compound, symmetry, case, functional, remark, result
Al2InGaAsSb3, Amm2, -, LDA, -, volume 28 Å³/atom
Cs2LaBiS4, P2/m, -, LDA, -, energy of formation -1.4 eV/atom
dinickel boride, I4/mcm, [001] axis strained uniaxially by -1.2%, PBEsol, -, "density of states within about 0.2 eV of the Fermi level 0.621 states/eV per atom; energy relative to the unstrained cell 1.193 meV/atom; uniaxial stress, positive in tension -3.688 GPa"
Ag3ZnAl6, P-3m1, -, HSE06, doubtful, density of states within about 0.2 eV of the Fermi level 0.235 states/eV per atom
CsRb2TcO4, I-4, -, PBEsol, -, mean electron mass 1.44 m_e
Ti3Cu2Pd, P4/mmm, -, r2SCAN, -, "density of states within about 0.2 eV of the Fermi level 1.279 states/eV per atom; Drude plasma energy (mean over directions) 5.032 eV; Drude plasma energy (in the basal plane) 5.457 eV; Drude plasma energy (along c) 4.053 eV; resistivity times mean free path, ρλ (mean over directions) 6.778 10⁻¹⁶ Ω m²; resistivity times mean free path, ρλ (in the basal plane) 5.829 10⁻¹⁶ Ω m²"
WMo2C3, Cm, -, PBEsol, -, volume 10 Å³/atom
Cs3RbAg2P2, Pm, -, HSE06, -, transverse speed of sound in a polycrystal 1.226 km/s; elastic Debye temperature 125.5 K
MnIn, P4/mmm, -, MACE-MPA-0 (machine-learned potential), without LO-TO splitting, top optical phonon 178 cm-1
NaLiTe, F-43m, -, AK13, -, mean electron mass 0.54 m_e
YSeO3F, P21/m, "+1.5% uniaxial strain along [100], other dimensions held", PET-MAD-S 1.6 (machine-learned potential), -, "energy relative to the unstrained cell 1.808 meV/atom; uniaxial stress, positive in tension 2.237 GPa"
Cu2SiO3, Cmc2_1, -, PET-MAD-S 1.6+D3(BJ) (machine-learned potential), -, lowest optical phonon at the zone centre (negative if imaginary) 60.08 cm⁻¹
ZnCdTi4O10, Amm2, -, HSE06, -, computed band gap 4.8 eV
WRuIr2, Amm2, -, r2SCAN, -, electron-phonon coupling constant λ 0.270; electrons' mean free path at 300 K 13.41 nm
MnGaP2O8, C2, -, BEEF-vdW, -, volume 14 Å³/atom
Lu2Pb2O7, Fd-3m, constrained to the Lu2Sn2O7 lattice, PBEsol, doubtful, mean electronic relative permittivity 5.676; long-wavelength refractive index (mean over directions) 2.382